Calculated properties

PBEsol predicts that ZrTaMo2Ge2 (P4mm) (remark: doubtful: the cell is unstable against strain in DFT) has an elastic constant C11 of 205.9 GPa, an elastic constant C12 of 256.0 GPa, an elastic constant C13 of 120.9 GPa, an elastic constant C33 of 370.1 GPa and an elastic constant C44 of 75.92 GPa. rSCAN predicts that orthorhombic ZrRuNiZn (Pmmm) has a formation energy of -0.43 eV per atom.